1. an isolated pair of neutral Br and Ru atoms, lowest electronic state found: scalar-relativistic r2SCAN energy difference ΔE between the second-lowest and lowest electronic configurations found at a separation of 2.2 Å 0.10 eV